Calculated properties

bond-breaking step that turns adsorbed Al(C2H5)2Cl into adsorbed Al(C2H5)2 plus chlorine adatom on Al/Rh-terminated RhAl(110) by optB88-vdW//rev-vdW-DF2 (remark: this method puts whole depositions too far uphill) → ΔE of reaction with adsorbates at infinite separation 0.14 eV
the reaction SiCl3CH3* → CH3* + SiCl3* on Si-terminated PtSi(011) (axes b < a < c) by r²SCAN+rVV10//rev-vdW-DF2 (remark: not checked against measurements) → ΔE of reaction with adsorbates at infinite separation -1.55 eV
cyclo[CH(O)CH2CH2CHCHCH](ads) + O(ads) → cyclo[CH(O)CH2CHCHCHCH](ads) + OH(ads) on Ru(10-15) by RPBE//rev-vdW-DF2 (remark: not checked against measurements) → ΔE of reaction with adsorbates at infinite separation 0.02 eV
reaction IrO(Cp)* → IrO* + (Cp)* on Ir(111) by optB88-vdW//rev-vdW-DF2 (remark: this method puts whole depositions too far uphill) → ΔE of reaction with adsorbates at infinite separation -0.58 eV
Mo(110) with 0.9 Cl per nm² on its terrace, etch step *MoCl + *Cl → MoCl2(g) (the Mo is an adatom, and takes Cl from the terrace), 1.12 nm² cell by r²SCAN+rVV10 (remark: not checked against measurements; the initial surface has a lower form; the open-shell product is less sure) → net reaction energy after product desorption 5.59 eV
H-terminated Si(001)-(2×1) with one subsurface P atom directly below the reaction site, reaction H* + H* → H2(g) (recombinative desorption) at the two atoms of one dimer (Si-H and Si-H), lateral cell area of 2.36 nm² by r²SCAN+rVV10 (remark: not checked against measurements) → reaction energy including product desorption 1.28 eV, energy of reaction to the adsorbed products (desorption not included) 1.25 eV, energy of desorption of the gaseous product 0.03 eV
dissociation of an adsorbed C6 chain into 2 adsorbed CCC fragments on the Rh(211) surface, chain-C6: a chain of bare carbon atoms by r²SCAN+rVV10//rev-vdW-DF2 (remark: not checked against measurements; the slab's lower magnetic state isn't used) → ΔE of reaction with adsorbates at infinite separation -0.15 eV
bare (10-10)-oriented AlN substrate, etch step SOCl2(g) → Cl (on 1 Al) + SOCl (on 1 Al and 1 N) (SOCl2 breaking its S-Cl bond), 0.93 nm² slab model by RPBE//r²SCAN+rVV10 (remark: not checked against measurements) → relative energy of the product (separated reactants = 0) -3.43 eV
the reaction CH3CH(CH2)CH3* → CH3CH(CH)CH3* + H* on Al-terminated γ-TiAl(110) by optB88-vdW//rev-vdW-DF2 (remark: not checked against measurements) → ΔE of reaction with adsorbates at infinite separation -0.39 eV
elementary step Al(CH3)2Cl* + RuCl4* → Al(CH3)2Cl2* + RuCl3* on Al-terminated RuAl(100) by r²SCAN+rVV10//rev-vdW-DF2 (remark: this method puts whole depositions too far uphill; a bond is so stretched that an adsorbate may be little more than its pieces) → ΔE of reaction with adsorbates at infinite separation 0.03 eV
a-Si3N4 slab terminated by NH2 (4.3 nm⁻²) and NH (4.3 nm⁻²), reaction N-H* + HfCp2Cl2 → N-Hf(C5H5)2Cl* + HCl (HfCp2Cl2 = dichlorobis(cyclopentadienyl)hafnium) at a full inhibitor layer of acetic acid (bound by AcOH + NH2* → C2H3O2* + NH3; 4.3 per nm²), less one molecule per cell,, slab cell with a surface area of 1.16 nm² by r²SCAN+rVV10 (remark: not checked against measurements; a spectator ligand has slipped on or left its metal; its edge-sharing tetrahedra may be unusually reactive; one patch of a glass that a learned potential made; the slab has a lower form) → reaction energy from the separated reactants to the adsorbed products 1.73 eV
CF3C(O)O(ads) → CF2C(O)O(ads) + F(ads) on the Cu(111) surface by r²SCAN+rVV10//rev-vdW-DF2 (remark: not checked against measurements) → ΔE of reaction with adsorbates at infinite separation 0.48 eV
fluorinated α-Al2O3(1-102), with 8.2 terminal F and 8.2 bridging F per nm², etch step *AlF3 + HCl(g) → *AlF3-Cl + H (on 1 O) (HCl splitting its H-Cl bond), 1.22 nm² slab model by rev-vdW-DF2//r²SCAN+rVV10 (remark: not checked against measurements; a surface atom is also pulled from its site; other bonds change too; the product isn't quite the equation's; the surface is metastable, as it has a lower form) → relative energy of the product (separated reactants = 0) -1.12 eV
bond-breaking step that turns adsorbed CH3CH2CH2 into adsorbed CH3CHCH2 plus hydrogen adatom on Al/Co-terminated CoAl(110) by rev-vdW-DF2 (remark: not checked against measurements) → ΔE of reaction with adsorbates at infinite separation -0.77 eV
amorphous WO3 surface bearing 4.1 OH groups per square nanometer, a model of the native oxide on W metal, reaction O-H* + MoF6 → O-MoF5* + HF, slab cell with a surface area of 1.46 nm² by optB88-vdW//r²SCAN+rVV10 (remark: not checked against measurements; one patch of a glass that a learned potential made) → net reaction energy with reactants and products at infinite separation -0.39 eV
reaction TiCp(NH)Cl* → TiCpCl* + NH* on N/Ti-terminated TiN(100) by RPBE//rev-vdW-DF2 (remark: this method puts whole depositions too far uphill) → ΔE of reaction with adsorbates at infinite separation 1.64 eV